Calculated properties

[SevenNet-l3i5 (machine-learned potential)] Pd₆Mg₂B in Fm3̄m, no. 225, +3% [110] uniaxial strain, lateral dimensions fixed: E_strain = 7.071 meV per atom, σ (uniaxial, tension positive) = 4.835 GPa
[MS2] ZrSeTe in P1: density of states N(E) averaged over approximately E_F ± 0.4 eV = 0.186 states/eV per atom